Calculated properties

Task: estimate the SOGGA result for CaZrN2 (space group R-3m).
Answer: mean atomic volume 12.9 Å^3/atom

Task: estimate the r2SCAN+D3(BJ)-ATM result for CsLuRuH$_{6}$ (space group F$\bar{4}$3m, cubic).
Answer: CBM effective mass 1.34 m_e

Q: What does SevenNet-0 (machine-learned potential) give for Pb2AlNbO6 (space group Fm-3m) (remark: without LO-TO splitting)?
A: The ω$_{max}$(Γ) is 779 cm-1.

Q: What does r2SCAN give for AlB2-type NbB2 (space group P6/mmm)?
A: The DOS within ~0.2 eV of E$_{F}$ is 0.330 states/eV per atom and the Fermi-surface average of v$_{F}$ is 8.556 10⁵ m/s.